First-principles data

TaTiS2Se2 (C2/m, monoclinic)
functional: DFT (LDA)
density of states within about 0.2 eV of the Fermi energy: 0.434 states/eV per atom

Ta3TiC4 (Pm-3m)
functional: rev-vdW-DF2
density of states within about 0.4 eV of the Fermi energy: 0.310 states/eV per atom

Nb2AsP (Imm2), neutral Nb vacancy (next to 2 As and 4 P), 36-atom cell, from the pure elements
functional: DFT-PBEsol
E_form: 4.4 eV

(110)-oriented B3 MgTe surface, d_slab = 20.7 Å
functional: DFT-PBE
ionization potential: 5.8 eV

Co3Pt2Cu3 (P-4m2, tetragonal)
functional: MACE-MPA-0 (machine-learned potential)
elastic tensor component C44: 100.3 GPa
ν (Hill average): 0.320

GeO2, (101) film, about 7 Å thick
functional: DFT (LDA)
conduction band minimum below the vacuum level: 6.7 eV

HfZr3Si4S4 (I4mm)
functional: RPBE
ΔH_mix relative to ZrSiS (P4/nmm) and HfSiS (P4/nmm): -0.104 meV/atom

(111)-oriented fcc Rh surface, d_slab = 8.8 Å
functional: rev-vdW-DF2
density of states within about 0.2 eV of the Fermi energy: 1.662 states/eV per atom